Calculated properties

Crystal	Symmetry	Functional	Atomic volume [Å³ per atom]
KLiPdCl6	P312	GGA-PBEsol	26.2
Cr3Si-type Ta3Pt	-	SCAN	16.7
KGeF2I	P21/m	GGA-PBEsol	27.3
Cs2CaF4	I4/mmm	GGA-PBEsol	21.0